Simulation summary

| crystal | theory | result |
|---|---|---|
| B for Si in plane 1 (site 1, with 2 Pt and 2 Si as neighbours) at a contact of amorphous Pt0.50Si0.50 on Si, sample 2 | a tunnelling model on r2SCAN (VASP, relaxed, spin orbit: False) | log10 of the contact resistivity in Ω cm² -9.26 |
| N hopping along O-Al(for Si⁴⁺)-F(for O) at a Si(110)/SiO2 interface, model A (around 29: Si-O-Si 143° and 157°) at -1.2% strain | PET-MAD (a learned potential) | formation energy relative to the atom in crystalline Si 3.54 eV; energy change in the hop -1.28 eV |
| Si⁰–Si¹⁺–O diffusion pathway of atomic oxygen for entry 29 (2.37 Å Si–Si bond, 141° Si–O–Si angle) in model A of the interface between (001)-oriented silicon and SiO2 | PET-MAD (a learned potential) | energy change in the hop 4.61 eV; migration barrier 5.03 eV |
| S jump across Si(II)-O-Si(IV) bridge no. 15 (bond angle 142°) in model A of the SiO2/Si(001) interface at a strain of +6.0% | PET-MAD (a learned potential) | formation energy relative to the atom in crystalline Si 0.748 eV; migration barrier 1.33 eV |
| atomic oxygen on the Al monolayer supported on V(110) | r2SCAN (VASP) | O adsorption energy at 1/4 ML -4.36 eV; O adsorption energy from 1/4 to 1/2 ML -4.33 eV; O adsorption energy from 1/2 to 1 ML -4.81 eV; change in work function at 1/4 ML 0.18 eV; upright O vibration at 1/4 ML 431 cm⁻¹ |
| 2-fold supercell of the molybdenum Σ3(111) grain boundary containing interstitial oxygen at position 3 | r2SCAN (our DFT code, on a learned potential's structure) | specific resistance 0.9653 fΩ m² |
| As-for-Si substitution at plane 3, site 1 (4-fold coordinated by Si) in a-Ti0.33Si0.67-on-Si contact sample 4 | r²SCAN | volume added by the dopant -0.174 Å³; energy left once the dopant is taken out -0.00010 eV; volume change left once the dopant is taken out, in size 0.15 Å³ |
| Σ5(210) GB in Co with N substituted at the compressed site | PET-OMATPES (a learned potential) | segregation energy per defect -0.555 eV; boundary energy 0.853 J/m²; excess volume 0.505 Å |